Within RPBE//rev-vdW-DF2, NbF$_{5}$/Si-terminated NbSi$_{2}$(10$\bar{1}$2) with an Nb precoverage of 16.9 nm⁻² (1.53 nm² cell) (remark: the same calculation in rev-vdW-DF2 missed its lab check on clean surfaces; the surface itself rearranges; an adsorbed state may be short-lived; it may split as it lands; a ligand has nearly left the adsorbed molecule; the layer has a lower arrangement that the search missed; the layer is metastable) is found to have an adsorption energy difference from the bare surface (positive if weaker) of -4.40 eV.

Within rev-vdW-DF2, atomic H adsorbed on Al/Ni-terminated NiAl(110) precovered with 2.4 dmap per nm² (1.64 nm² cell, dmap: 1-dimethylamino-2-propoxide) (remark: this method missed its lab check on clean surfaces; the layer rearranges into a lower form than its reference; the clean surface's cell may differ in width) is found to have an adsorption energy difference from the bare surface (positive if weaker) of -0.04 eV.

IrF$_{6}$ adsorbed on Ir(211) already carrying 11.0 F adatoms per square nanometre (1.09 nm² cell) was studied in optB88-vdW//rev-vdW-DF2 (remark: the same calculation in rev-vdW-DF2 missed its lab check on clean surfaces; the layer rearranges into a higher form than its reference, and a lower one may exist; an adsorbed state may be short-lived; it binds differently on the clean surface), where its adsorption energy difference from the bare surface (positive if weaker) equals 2.33 eV.

MoO$_{2}$Br$_{2}$ adsorbed on Mo(321) already carrying 10.8 O adatoms per square nanometre (1.11 nm² cell) was studied in optB88-vdW//rev-vdW-DF2 (remark: the same calculation in rev-vdW-DF2 missed its lab check on clean surfaces; the layer rearranges into a higher form than its reference, and a lower one may exist; an adsorbed state may be short-lived; it may split as it lands), where its adsorption energy difference from the bare surface (positive if weaker) equals 3.00 eV.

Within r2SCAN+rVV10//rev-vdW-DF2, Ru(acac)2(CO)2 adsorbed on Ru(10-15) precovered with 5.9 Si per nm² (1.69 nm² cell, acac: acetylacetonate) (remark: the same calculation in rev-vdW-DF2 missed its lab check on clean surfaces; an adsorbed state may be short-lived; the clean surface was searched harder than the layer) is found to have an adsorption energy difference from the bare surface (positive if weaker) of 1.88 eV.

Within rev-vdW-DF2, SiH$_{3}$CH$_{3}$/Si-covered δ-Ni$_{2}$Si(100) (b < a < c, Ni-terminated, 13.4 Si/nm²) (1.05 nm² cell) (remark: this method missed its lab check on clean surfaces; it may split as it lands; it binds differently on the clean surface) is found to have an adsorption energy difference from the bare surface (positive if weaker) of 1.41 eV.

Rh(hfac)(CO)2 adsorbed on Rh(211) precovered with 5.6 NH per nm² (1.78 nm² cell, hfac: hexafluoroacetylacetonate) was studied in optB88-vdW//rev-vdW-DF2 (remark: the same calculation in rev-vdW-DF2 missed its lab check on clean surfaces; it binds differently on the clean surface), where its adsorption energy difference from the bare surface (positive if weaker) equals 1.29 eV.

Within RPBE//rev-vdW-DF2, SiH$_{2}$I adsorbed on Si-terminated CoSi$_{2}$(111) precovered with 3.4 ethylcyclopentadienyl (EtCp) per nm² (1.49 nm² cell) (remark: the same calculation in rev-vdW-DF2 missed its lab check on clean surfaces; the layer rearranges into a higher form than its reference, and a lower one may exist; the layer has a lower arrangement that the search missed; the clean surface's cell may differ in width) is found to have an adsorption energy difference from the bare surface (positive if weaker) of 0.44 eV.

SiHCl$_{3}$ adsorbate on tetragonal MoSi$_{2}$(112) (Si termination) precovered with C$_{6}$H$_{6}$ at 1.8 nm⁻² (1.65 nm² cell) was studied in optB88-vdW//rev-vdW-DF2 (remark: the same calculation in rev-vdW-DF2 missed its lab check on clean surfaces; the clean surface's cell may differ in width), where its adsorption energy difference from the bare surface (positive if weaker) equals -0.25 eV.

H adatom on H-precovered (11.2 per nm²), Al-terminated RuAl(100) (1.61 nm² cell) was studied in r2SCAN+rVV10//rev-vdW-DF2 (remark: the same calculation in rev-vdW-DF2 missed its lab check on clean surfaces; the clean surface's cell may differ in width), where its adsorption energy difference from the bare surface (positive if weaker) equals -0.05 eV.

Within optB88-vdW//rev-vdW-DF2, SiH$_{3}$N(CH$_{3}$)$_{2}$ adsorbed at Ni/Si-terminated NiSi(111) with 1.3 nm⁻² of pre-adsorbed iPr-amd (1.54 nm² cell, iPr-amd: N,N'-diisopropylacetamidinate) (remark: the same calculation in rev-vdW-DF2 missed its lab check on clean surfaces; an adsorbed state may be short-lived; it may split as it lands; the clean surface's cell may differ in width) is found to have an adsorption energy difference from the bare surface (positive if weaker) of 0.53 eV.

Within optB88-vdW//rev-vdW-DF2, SiH$_{2}$Cl adsorbed on Co/Si-terminated CoSi(100) precovered with 1.9 (EtCp) per nm² (1.56 nm² cell) (remark: the same calculation in rev-vdW-DF2 missed its lab check on clean surfaces; the clean surface's cell may differ in width) is found to have an adsorption energy difference from the bare surface (positive if weaker) of 0.07 eV.